Calculated properties

amorphous InGaZnO$_4$ quenched at 3 K/ps, O atom (bonded to 1 In, 1 Ga and 1 Zn; 3.15 Å from the defect) at interstitial H (charge -1; as H on metal; nearest metals In at 1.8 Å, Zn at 2.5 Å, Ga at 2.9 Å, In at 3.1 Å and Ga at 3.1 Å) by HSE06 on r2SCAN geometries (remark: such values missed their lab check; a learned potential made the glass; usually not the lowest form at this charge; includes a lasting rearrangement of the glass) => nuclear quadrupole coupling constant C_Q of ¹⁷O 6.26 MHz
C (space group Fd$\bar{3}$m), substitutional Cr dopant, charge 0, spin 1, about Td symmetry, nucleus: C with 4 C at 1.54 to 1.56 Å, 2.96 Å from the atom with the most spin, mean of 12 alike by r2SCAN on HSE06 geometries (remark: in a test radical the isotropic part was over 25% off the all-electron value) => isotropic HFCC for ¹³C -0.96 MHz, ¹³C anisotropic hyperfine parameter b (A∥ = a + 2b) 0.79 MHz
Ru(0001) (clean), band of the rock of CH3 bonded to N (mixed with the antisymmetric N-C stretch of CH3 bonded to N; the 3rd highest in wavenumber of 4 such; one mode per cell) at the reacting site after the step Ta(NMe2)5 → Ta(NMe2)4* + NMe2*, 1.0 nm² cell by rev-vdW-DF2 (remark: not checked against measurements; the product may have lower forms) => I$_{IR}$ per cell (E ⊥ surface) 0.1 km/mol
4H-SiC (space group P63mc), B on Si's site next to Mg on Si's site, 4H polytype, charge 0, spin 3/2, on the quasi-cubic site of Si and the quasi-cubic site of Si, about C1 symmetry, nucleus: Si with 4 C at 1.88 to 1.90 Å, 1.88 Å from the atom with the most spin by HSE (remark: the ground state is unsure; the isotropic part lacks core polarization) => eigenvalue of A(²⁹Si) closest to zero 11.3 MHz, ²⁹Si principal hyperfine coupling constant (intermediate in magnitude) 12.2 MHz, ²⁹Si HF tensor principal value A$_{ii}$ (largest in magnitude) 12.5 MHz
gas-phase reaction Mo(cyclo[CH2CHCHCHCHCHCH])(CO)2 + Si(OH)(CH3)(OSiH3)2 → MoH(cyclo[CH2CHCHCHCHCHCH])(OSi(CH3)(OSiH3)2)(CO)2, second reactant: a molecular model of a silanol beside a methyl; surface modeled: a low-k organosilicate by ωB97M-V//ωB97X-D3(BJ) (remark: not checked against measurements) => enthalpy barrier at 298 K with respect to the free reactants on the singlet potential energy surface -6.3 kJ mol⁻¹
bare AlN(10-10), C atom (bonded to O and W, and to N of the surface; C-O 1.33 Å, C-W 2.22 Å, C-surface N 1.35 Å) of intact adsorbed W(CO)6, coverage 1.08 per nm² by HSE06 ΔSCF on r2SCAN+rVV10 geometries (remark: its lab check passed, but had no case like this; at best metastable, as a reacted form is lower; a bond of the surface opens; less sure, as electrons probably drifted into a level that the hole pulls down) => BE(C 1s) relative to E$_{vac}$ of the surface prior to adsorption (single-line experimental calibration) 291.14 eV
3C-SiC(001) 2×1 covered by H, neutral N atom on Si's site, 1.52 nm² cell by r2SCAN+rVV10 (remark: the dopant has lost some of that site's bonds) => average N bond length to host neighbours, layer 9 1.58 Å
the gas-phase dissociation P(OH)(OiPr)2⁺ → P(OH)(OiPr)⁺ + OiPr by ωB97M-V//ωB97X-D3(BJ) (remark: not checked against measurements) => fragmentation energy at 0 K 2.46 eV
reaction Ni(iPr-dad)2(g) + 1/2 [AlCl3]2(g) + 3/2 H2(g) → NiAl(s) + 2 iPr-dad(g) + 3 HCl(g), iPr-dad: 1,4-diisopropyl-1,4-diazabutadiene by r2SCAN+rVV10//rev-vdW-DF2 (remark: this method missed its lab check, putting depositions too far uphill) => E$_{elec}$(products) − E$_{elec}$(reactants) 3.43 eV, reaction free energy ΔG(T = 200 °C, p$_i$ = 1 bar for each gas) 1.55 eV, reaction free energy ΔG(T = 300 °C, p$_i$ = 1 bar for each gas) 1.18 eV, reaction free energy ΔG(T = 400 °C, p$_i$ = 1 bar for each gas) 0.81 eV
clean p(2×2)-reconstructed Ge(100) surface with asymmetric dimers, band of the symmetric C-H stretch of CH3 bonded to N (the lower in wavenumber of 2 such; one mode per cell) at the reacting site after the step Hf(NEtMe)4 → Hf(NEtMe)3* + NEtMe*, 1.3 nm² cell by r2SCAN+rVV10 (remark: not checked against measurements; the product may have lower forms) => I$_{IR}$ per cell (E ⊥ surface) 55 km/mol
ScAl (space group Pm$\bar{3}$m), Y atom occupying a Sc lattice site, rich limits set by the pure elements or spontaneous vacancies, ignoring other compounds by r²SCAN (remark: not checked against measurements) => heat of solution of bulk yttrium at the Sc-rich limit 0.26 eV, heat of solution of bulk yttrium at the Al-rich limit -0.72 eV
reaction C6H6* → cyclo[CCHCHCHCHCH]* + H* on Si/Ti-terminated C54-TiSi2(131) (axes a < b < c) by r2SCAN+rVV10//rev-vdW-DF2 (remark: the same calculation in rev-vdW-DF2 missed its lab check) => energy barrier for the surface reaction from the adsorbed initial state 1.45 eV, E$_{TS}$ − E(gas-phase reactant) -0.02 eV
free-standing α-PbO$_2$-type (Pbcn) TiO$_2$(100) slab with 6 cation layers, indexed on a 4.5 × 5.5 × 4.9 Å cell, with 3 H2O taken up on each face per 27 Å² cell by r2SCAN+rVV10 (remark: not checked against measurements; some molecules are loosely bound and turn easily; sensitive to the arrangement of H; the k-mesh can miss a band edge) => ionization energy averaged over both surfaces 7.36 eV, electron affinity averaged over both surfaces 4.17 eV, computed E$_g$ (counting any surface states) 3.19 eV
In-Ga-Zn oxide (amorphous, 2:1:3 metal atomic ratio), In atom (bonded to 5 O; to 6 O without the defect; 3.37 Å from the defect) at interstitial H (charge -1; as H on metal; nearest metals Zn at 1.7 Å, Zn at 1.7 Å, Zn at 2.6 Å, Zn at 2.7 Å and Zn at 3.0 Å) by r²SCAN (remark: not checked against measurements; a learned potential made the glass; usually not the lowest form at this charge; includes a lasting rearrangement of the glass; without the cell's charged background, about 0.2 eV higher per unit of positive charge; with the core hole its sign may differ) => ΔE$_B$(In 1s, initial state) with respect to the pristine-film In average 0.45 eV, In 1s binding energy shift in the initial-state approximation, relative to the same atom without the defect 0.16 eV
GaAl3P4 (space group P-43m), interstitial Ni, an ordered alloy by DD-RSH-CAM (remark: a lower state may be missing; less sure for a partly filled d or f shell; this method missed its lab check) => (+/2+) defect level above the top of the valence band 0.74 eV, (+/2+) defect level below the bottom of the conduction band 1.73 eV
RuTi (space group Pm-3m), (100) surface, 15.3 Å slab, relaxed in the 1×1 cell, cut between atomic planes 1.53 Å apart, with Ti outermost on one side and Ru on the other by r²SCAN (remark: r2SCAN probably overstates the clean faces' magnetism) => work function Φ (on the side cut with Ti outermost) 3.66 eV, work function Φ (on the side cut with Ru outermost) 3.81 eV
Al(CH$_3$)$_3$ on Al/Ir-terminated IrAl(110) with 2.9 preadsorbed CH$_2$CHCH$_2$ per nm², 1.02 nm² cell by RPBE//rev-vdW-DF2 (remark: the same calculation in rev-vdW-DF2 missed its lab check on clean surfaces; a bond is so stretched that an adsorbate may be little more than its pieces; an adsorbed state may be short-lived; it may split as it lands) => adsorption energy E$_{ads}$ (negative = bound) 0.08 eV, E$_{ads}$ − E$_{ads}$(clean surface), positive if weaker 0.85 eV
single adatom of Al at a step of type A (square microfacet) on Ir(111) by transition-state theory on r2SCAN+rVV10 (remark: this method missed its lab check on barriers) => k$_{terrace}$ per path for hopping (T = 25 °C) 1.5e+08 s⁻¹, k$_{terrace}$ per path for hopping (T = 100 °C) 1.2e+09 s⁻¹, k$_{terrace}$ per path for hopping (T = 250 °C) 1.3e+10 s⁻¹, k$_{terrace}$ per path for hopping (T = 400 °C) 4.8e+10 s⁻¹
Pd substituting for one Si atom at a depth of 5.0 Å in Ni/Si-terminated NiSi(010), axes b < a < c by rev-vdW-DF2 => height of Pd relative to the top atomic plane of the clean surface -4.88 Å, shift of Pd from its lattice site 0.15 Å, closest palladium–silicon contact distance 2.48 Å, closest palladium–nickel contact distance 2.49 Å, Pd Bader charge -0.39 e, max. host atom displacement 0.34 Å
WC (space group P$\bar{6}$m2), Rh impurity, rich limits set by the pure elements or spontaneous vacancies, ignoring other compounds by PBEsol on r2SCAN geometries (remark: the same calculation in r2SCAN missed its lab check) => Q (V_W mechanism, equilibrium, W-rich, from the most stable site) 10.19 eV, equilibrium activation energy Q for diffusion via W vacancies in the C-rich limit, measured from its lowest-energy site 9.70 eV
α-Al2O3 (space group R-3c), Ca on Al's site next to Ge on Al's site, charge 0, atom: Ge with 6 O at 1.89 to 1.92 Å, part of the defect by r²SCAN => Ge Bader charge q (ground state) 2.52 e
amorphous Ga-Zn-O with Ga:Zn = 1:5, O vacancy with one H 3.4 Å away (charge 0; as H on metal; the missing O was bonded to 1 Ga and 3 Zn; the metals nearest to the vacant site are Ga at 1.6 Å, Zn at 1.9 Å, Zn at 2.4 Å, Zn at 2.5 Å and Zn at 3.3 Å) by HSE (remark: not checked against measurements; a learned potential made the glass; the structure isn't a minimum in HSE06) => relative energy E$_{rel}$ (zero at the mean of the two neighboring charge states, positive for a never-stable form) 1.23 eV
interstitial O near the interface of amorphous HfO2 on monolayer MoS2, 0.1 Å into the monolayer MoS2 from interface 2, bonded to 3 Hf at charge +2, bonded to 3 Hf at charge -2 by HSE06+D3(BJ) (remark: one site in one model; includes a wider rearrangement of the stack; the defect moves or rebonds away from this site; this method missed its lab check; includes rebonding) => configuration-coordinate difference ΔQ between the +2 and 0 charge states 9.6 amu^½ Å
amorphous In-Ga-Zn oxide (In:Ga:Zn = 1:3:6), Zn atom (bonded to 3 O; to 4 O without the defect; 1.80 Å from the defect) at an O vacancy (charge 0; the missing O was bonded to 4 Zn; nearest metals Zn at 1.6 Å, Zn at 1.8 Å, Zn at 1.9 Å, Zn at 2.6 Å and Ga at 3.5 Å) by r²SCAN (remark: such values missed their lab check; a learned potential made the glass) => ⁶⁷Zn quadrupolar coupling constant C_Q 16.9 MHz, electric field gradient asymmetry parameter 0.72